Calculated properties

Al4PAs2Sb [P-42m], +1.2% uniaxial strain parallel to [110] by GAM => elastic strain energy 1.071 meV atom⁻¹, uniaxial stress σ (positive in tension) 1.204 GPa
SnGeSeTe [P21/m], +1% uniaxial strain parallel to [010] by optB88-vdW => elastic strain energy 0.363 meV atom⁻¹, uniaxial stress σ (positive in tension) 0.414 GPa
In2CuAgSe4 [I-4], strained +3% in shear between [001] and [100] by DFT-r2SCAN => elastic strain energy 1.850 meV atom⁻¹, shear stress τ 0.756 GPa
ZnCu2SiS2Te2 [C2], (001) plane strained biaxially by -1.5% by DFT-r2SCAN => elastic strain energy 3.420 meV atom⁻¹, mean in-plane normal stress in the tension-positive convention -1.695 GPa
rhombohedral barium bismuthate, (11-20) plane strained biaxially by +0.75% by r2SCAN+rVV10 (remark: doubtful: the cells may differ in a second way, such as a distortion that only some of them made, so their differences needn't come from the stated change) => elastic strain energy -0.636 meV atom⁻¹
Hf2GeN4 [I-42d], -2.4% uniaxial strain parallel to [001] by BEEF-vdW => elastic strain energy 5.744 meV atom⁻¹, uniaxial stress σ (positive in tension) -5.935 GPa
R-niobia [C2/m], -2% uniaxial strain parallel to [010] by DFT-r2SCAN => elastic strain energy 4.171 meV atom⁻¹, uniaxial stress σ (positive in tension) -4.686 GPa
NbCuO3 [C2/m], biaxially strained by +2% in the (001) plane, cell otherwise fixed by r2SCAN+rVV10+SOC => elastic strain energy 4.208 meV atom⁻¹, mean in-plane normal stress in the tension-positive convention 2.449 GPa